First-principles data

LAK predicts that F-for-O substitution in a monoclinic HfO₂(010) stack with TiN(001) electrodes on both sides and 7.5 extra O per nm² (interface #1, 1.6 Å from the electrode's outermost atomic layer, first shell of 1 Hf and 1 Ti, 9.4×10¹³/cm²) (remark: one site in one model; not checked against measurements) has a formation energy with EF at the electrode Fermi level, relative to F₂ and O₂ molecules of -1.17 eV.